DFT results

With r2SCAN meta-GGA, we obtain for C on O's site with added H near the interface of amorphous HfO2 on amorphous InGa3Zn2O8 (6.8 Å into the amorphous InGa3Zn2O8 from interface 2) (remark: one site in one model; one charge is only metastable; the glass itself may hold the carrier; the passivant doesn't stay bonded at the defect; includes a wider rearrangement of the stack; an unsure charge correction; its depth differs with its charge; the same calculation in HSE06 missed its lab check) a transition level above valence band of amorphous InGa3Zn2O8 (+7/+5) of 1.97 eV.